Computed values

[r2SCAN+rVV10] MnHfSe3 [Ama2]: quadrupole coupling size (Hf) = 376 MHz, highest NQR line (Hf) = 80.3 MHz
[r2SCAN+U+rVV10] Rb2NiAuBr6 [I4/mmm]: quadrupole coupling size (Ni) = 36.5 MHz, highest NQR line (Ni) = 18.2 MHz